Compound	Space group	Functional	ν of the strongest IR band [cm^-1]	IIR of the strongest band [km/mol]	Total infrared intensity [km/mol]	Highest infrared-active longitudinal optical mode frequency [cm^-1]
La3InS6	Cmc21	r2SCAN+rVV10 and r2SCAN	188	646	4696	349
monoclinic Fe(TeO₃)F	P2₁/c, #14	r2SCAN+U and HSE06	583	1108	5113	794
hexagonal WMo₂S₆	P6̄m2, #187	r2SCAN+rVV10 and r2SCAN	385	76.5	92.6	472
trigonal ZnTiTeO₆	P3̄1c, #163	r²SCAN	318	3116	8893	742
orthorhombic AlF₃	Cmcm, #63	r²SCAN	654	241	1431	797
CeSiBO5	P31	r2SCAN+U and HSE06	869	1714	7175	1146
monoclinic NaSr₄Sb₃O₁₂	P2₁/c, #14	r²SCAN	241	803	13571	791
LaAlTeO6	P-31c	r²SCAN	525	2311	6962	779